- KCaUBr₆ in P3̄1c: r²SCAN+U volume 38.4 Å^3/atom
- CsCoScCl6 in C2: r²SCAN+U+rVV10 electron m* (∥ b) 13 m_e, electron effective mass along a 22 m_e
- Ti₄As₃ in I4̄3d: DFT (r2SCAN) DOS at the Fermi level 0.84 per eV per atom
- AcCr(PO4)2 in P-3: r²SCAN+U electric field gradient (EFG) V_zz at chromium nuclei -1.18 ×10²¹ V/m², asymmetry parameter of the electric field gradient at Cr 0.00, magnitude of C_Q(Cr) 4.28 MHz, highest-frequency Cr NQR line 2.14 MHz, electric field gradient (EFG) V_zz at actinium nuclei -12.1 ×10²¹ V/m², asymmetry parameter of the electric field gradient at Ac 0.00